Simulation summary

With r²SCAN+rVV10 shifted to the HSE06 gap, we obtain for Ba2MnHfSe5 in Cmc2_1 a real part of the refractive index for E ∥ a at 589 nm of 2.92, a n (E ∥ b, λ = 589 nm) of 2.90 and a refractive index n in the crystallographic c direction at λ = 589 nm of 2.70.